crystal  case  theory  remark  result
Si/Rh(100) adlayer system with atomic Si  cell cross-section 1.16 nm^2  optB88-vdW//rev-vdW-DF2  -  average formation energy per adsorbate at a coverage of 0.9 nm⁻², relative to gas-phase SiH4 and H2 -2.12 eV; average formation energy per adsorbate at a coverage of 2.6 nm⁻², relative to gas-phase SiH4 and H2 -2.10 eV; average formation energy per adsorbate at a coverage of 5.2 nm⁻², relative to gas-phase SiH4 and H2 -2.03 eV; average formation energy per adsorbate at a coverage of 7.7 nm⁻², relative to gas-phase SiH4 and H2 -1.82 eV; average formation energy per adsorbate at a coverage of 13.8 nm⁻², relative to gas-phase SiH4 and H2 -1.16 eV; average formation energy per adsorbate at a coverage of 17.2 nm⁻², relative to gas-phase SiH4 and H2 -0.94 eV
an adlayer of HCOO on Ir(100)  1.19 nm² cell  optB88-vdW//rev-vdW-DF2  a forced packing, past saturation  coverage-dependent average formation energy per adsorbate, θ = 10.9 nm⁻², relative to H2O, CH4 and H2 in the gas phase 1.99 eV